Calculated properties

The reaction SiH2(NEt2)2 → SiH(NEt2)2* + H* (SiH2(NEt2)2 = bis(diethylamino)silane) at a full inhibitor layer of aniline (bound by aniline → C6H6N* + ½ H2; 2.0 per nm²) on bare W(110) surface (1.48 nm² cell, gas at 10 Pa) was studied in transition-state theory on rev-vdW-DF2//r2SCAN+rVV10 (remark: not checked against measurements; assumes that the H is carried off; from a constrained structure, not a true saddle; with estimated vibrations), where its log₁₀ of the net reaction rate per surface site (s⁻¹) at 150 °C, side reactions ignored equals 4.3, its log₁₀ of the net reaction rate per surface site (s⁻¹) at 250 °C, side reactions ignored equals 4.2 and its log₁₀ of the net reaction rate per surface site (s⁻¹) at 350 °C, side reactions ignored equals 4.2.
Within transition-state theory on r2SCAN+rVV10, a single Al atom adsorbed at the B step edge (triangular microfacet) of Cu(111) (remark: this method missed its lab check on barriers; the adatom is metastable, as it's lower once it enters or rearranges the surface) is found to have a k_hop,down per path (T = 25 °C) of 7200 s⁻¹, a k_hop,down per path (T = 100 °C) of 400000 s⁻¹, a k_hop,down per path (T = 250 °C) of 3.9e+07 s⁻¹ and a k_hop,down per path (T = 400 °C) of 5e+08 s⁻¹.
Within DFT-PBEsol, polar Pca2₁ Hf0.5Zr0.5O2 containing Sc on 6.25% of cation sites together with compensating O-site vacancies on 1.56% of O sites ((001) film at -2% biaxial strain, one quasi-random Hf15Zr15Sc2O63 cell, uniform polarization reversal with the polar and spacer layers swapping roles) (remark: the same calculation in r2SCAN+rVV10 missed its lab check; real films switch at far lower fields) is found to have a forward-switching intrinsic E_c, from the steepest gradient of the energy–polarization path of 11.4 MV/cm and an E_c,int from the path's maximum slope, backward direction of 10.2 MV/cm.
The band of the antisymmetric C-H stretch of CH3 bonded to C (2 modes per cell) at the reacting site after the step Si-H* + Si(nPr)(OMe)3 → Si-Si(nPr)(OMe)2* + MeOH on H-terminated Si(100)-(2×1) (one H per dimer atom) (1.2 nm² cell) was studied in r2SCAN+rVV10 (remark: the product may have lower forms), where its d_avg of the bonds involved in the stretching mode equals 1.094 Å and its Cartesian force constant of the bonded pair projected onto the bond axis equals 29.6 eV/Å².
Within optB88-vdW//PBE0-D3(BJ), the gas-phase reaction SiI3N(C(CH3)(NCH(CH3)2))(CH(CH3)2) → SiI3N(C(CH3)(NCH(CH3)2))(CHCH3) + CH3 (remark: not checked against measurements) is found to have a ΔH_rxn at 298 K of 296.5 kJ/mol.
Slip by 1/2[1-10] on (111) in zinc telluride (ZnTe) in F-43m (in the shuffle set, under 3% tensile strain along the plane's normal, counting the work against that constant stress) was studied in HSE06 on r2SCAN geometries (remark: not checked against measurements), where its unstable stacking energy, atoms relaxed only perpendicular to the fault plane equals 716 mJ/m².
The reaction Ge-O + H2 → Ge-H + H-O of one molecule with one Ge-O bond in vitreous GeO2 (at one 1.77 Å bond picked for a low transition state, with the attacked Ge bonded to 4 O, and the leaving O to 2 Ge at an angle of 116° to the bond) was studied in transition-state theory on r2SCAN+rVV10 (remark: not checked against measurements; a learned potential made the glass; reducing the cations instead may be far more favourable; no tunnelling or back reaction), where its log10 prefactor (s⁻¹, incl. ZPE term, 900 °C) equals 9.8.
Within LAK + Landauer transport, the Σ9 (771)/(-5-57)[1-10] asymmetric tilt grain boundary in rock-salt TiN (remark: the same calculation in r2SCAN missed its lab check on pure metals' clean boundaries; a lower structure may exist) is found to have a Sharvin-corrected specific resistance of 1.41 fΩ m², an average probability that an electron coming from the (771) grain is reflected of 63.9 %, an average probability that an electron coming from the (-5-57) grain is reflected of 65.2 % and a Landauer–Büttiker conductance per unit area of 0.4573 ×10¹⁵ S/m².